DFT results

r2SCAN+rVV10 predicts that monoclinic ScCs3Sb2Te6 (space group C2/m) has a formation enthalpy of -0.91 eV/atom.
r2SCAN+rVV10 predicts that tetragonal HgNa4I4 (space group I4/m) has a formation enthalpy of -1.21 eV/atom.
DFT (r2SCAN) predicts that rhombohedral PtRh3Sr2 (space group R-3m) has a formation enthalpy of -0.48 eV/atom.
r2SCAN+U predicts that monoclinic CeTl3Br6 (space group P2_1/c) has a formation enthalpy of -1.49 eV/atom.
DFT (r2SCAN) gives rhombohedral U3PaCs2O12 (space group R-3m) a formation enthalpy of -3.29 eV/atom.
r2SCAN+U predicts that cubic Mn6Bi4O19 (space group I23) has a formation enthalpy of -1.59 eV/atom.
DFT (r2SCAN) predicts that orthorhombic ZnAuMg2 (space group Cmcm) has a formation enthalpy of -0.40 eV/atom.
DFT (r2SCAN) gives V5Mo2Cr (space group Pbam) a formation enthalpy of 0.02 eV/atom.